[rev-vdW-DF2] β-Si3N4(0001) with NH2 and NH coverages of 6.0 and 6.0 nm⁻², band of the Si-N stretch of NH2 bonded to Si (mixed with the motion of the slab's own bonds; 4 modes per cell) at the reacting site before the step N-H* + Hf(MeCp)2Me(OMe) → N-Hf(MeCp)2(OMe)* + CH4, 1.5 nm² per periodic cell (remark: not checked against measurements): infrared intensity (per cell, field normal to the surface) = 80 km/mol